Computed values

MoCoGa in F-43m, (110) slab, thickness t = 7.9 Å | HISS (remark: doubtful: it includes the strain energy of another functional's geometry) | specific surface energy 2.91 J m-2
Rb2Li2PbO4 in C2/m, (010) surface, 3.4 Å film | DFT (PBEsol) | specific surface energy 0.63 J m-2
Au3Ag7 in C2/m, (100) slab, thickness t = 14.4 Å | DFT-LDA (remark: doubtful: it includes the strain energy of another functional's geometry) | specific surface energy 1.66 J m-2
CaZn2Al2 in I4/mmm, (100) surface, 8.2 Å film | PET-OMat-S (machine-learned potential) | specific surface energy 0.91 J m-2
CsBH4 in F-43m, (110) slab, thickness t = 12.8 Å | HSE06 hybrid DFT | specific surface energy 0.17 J m-2
NaBa2RuO6 in Fm-3m, (110) slab, thickness t = 8.7 Å | r2SCAN meta-GGA | specific surface energy 0.73 J m-2
Li3ClI2 in Imm2, (100) surface, 8.6 Å film | revTPSS (remark: doubtful: it includes the strain energy of another functional's geometry) | specific surface energy 0.12 J m-2
MgGa2Al2 in I4/mmm, (100) surface, 6.2 Å film | HSE06 hybrid DFT (remark: doubtful: it includes the strain energy of another functional's geometry) | specific surface energy 0.83 J m-2